intermetallic Sc4WRu5 [P4/mmm] was studied in r2SCAN meta-GGA, where its a equals 3.156 Å and its lattice parameter c equals 16.05 Å.
P replacing C (site 5 of 6) in MoTa3Si2C6 [P3m1] (1 in 24) was studied in r2SCAN meta-GGA, where its a equals 3.234 Å, its lattice parameter c equals 16.96 Å, its mean distance between the dopant and its 4 nearest neighbours equals 2.330 Å and its change in cell volume per atom equals 1.543 %.
Al replacing Si (site 1 of 3) in manganese silicide (Mn11Si5) [Pm-3m] (1 in 10) was studied in r2SCAN meta-GGA (remark: doubtful), where its a equals 5.646 Å, its mean distance between the dopant and its 8 nearest neighbours equals 2.474 Å and its change in cell volume per atom equals 4.109 %.
Bi substituting for As in CaGa2As2 [P63/mmc] (25% Bi) was studied in r2SCAN meta-GGA, where its a equals 4.083 Å, its lattice parameter c equals 17.06 Å, its mean distance between the dopant and its 3 nearest neighbours equals 2.679 Å and its change in cell volume per atom equals 7.584 %.
intermetallic Rh3NiAl6 [P3m1] was studied in r2SCAN meta-GGA, where its a equals 4.119 Å, its lattice parameter c equals 10.14 Å, its density equals 5.902 g cm⁻³, its ⟨dNN⟩ equals 2.488 Å and its min. internuclear distance equals 2.458 Å.
Within r2SCAN meta-GGA, MgSO4 [I-4] is found to have an a of 5.185 Å and a lattice parameter c of 7.582 Å.
intermetallic CaCu2Zn9 [P6/mmm] was studied in r2SCAN meta-GGA, where its a equals 8.250 Å and its lattice parameter c equals 3.139 Å.
Ta substituting for Nb in Ti2NbRu6Al3 [P-3m1] (1 in 4) was studied in r2SCAN meta-GGA, where its a equals 4.304 Å, its lattice parameter c equals 10.54 Å, its mean distance between the dopant and its 8 nearest neighbours equals 2.640 Å and its change in cell volume per atom equals -0.009 %.
Ba replacing Cs in MoCs2Cl4Br2 [I4/mmm] (1 in 8) was studied in r2SCAN meta-GGA, where its a equals 7.369 Å, its lattice parameter c equals 10.60 Å, its mean distance between the dopant and its 12 nearest neighbours equals 3.546 Å and its change in cell volume per atom equals -2.880 %.
tantalum niobium arsenide (TaNbAs4) [P2/m] was studied in r2SCAN meta-GGA, where its a equals 7.819 Å, its cell parameter along the b axis equals 3.417 Å, its lattice parameter c equals 8.746 Å, its density equals 8.752 g cm⁻³, its ⟨dNN⟩ equals 2.606 Å and its angle β between the conventional lattice vectors a and c equals 111.4 degrees.
Ag replacing Pt (4-fold site) in intermetallic Sr2IrPt3Al4 [C222] (1 in 9) was studied in r2SCAN meta-GGA, where its a equals 6.133 Å, its cell parameter along the b axis equals 6.145 Å, its lattice parameter c equals 10.38 Å, its mean distance between the dopant and its 4 nearest neighbours equals 2.573 Å and its change in cell volume per atom equals 0.882 %.
Within r2SCAN meta-GGA, HfPTe [Immm] is found to have an a of 3.658 Å, a cell parameter along the b axis of 5.663 Å, a lattice parameter c of 13.13 Å, a density of 8.232 g cm⁻³, a ⟨dNN⟩ of 2.620 Å and a min. internuclear distance of 2.236 Å.
Within r2SCAN meta-GGA, Zn replacing Mg (site 1 of 2) in intermetallic SrMg2Rh [R3m] (1 in 16) is found to have an a of 4.587 Å, a lattice parameter c of 16.87 Å, a mean distance between the dopant and its 6 nearest neighbours of 2.716 Å and a change in cell volume per atom of -1.328 %.
Within r2SCAN meta-GGA, magnesium lead manganese oxide (Mg2PbMnO6) [R3] is found to have an a of 5.180 Å and a lattice parameter c of 13.88 Å.
intermetallic Mg3Au2Zn [P4/mmm] was studied in r2SCAN meta-GGA, where its a equals 3.306 Å, its lattice parameter c equals 9.580 Å, its density equals 8.439 g cm⁻³, its ⟨dNN⟩ equals 2.815 Å and its min. internuclear distance equals 2.799 Å.
Y replacing La in lanthanum palladium silicide (LaPdSi) [P2_13] (1 in 8) was studied in r2SCAN meta-GGA, where its a equals 6.446 Å, its mean distance between the dopant and its 20 nearest neighbours equals 3.612 Å and its change in cell volume per atom equals -1.093 %.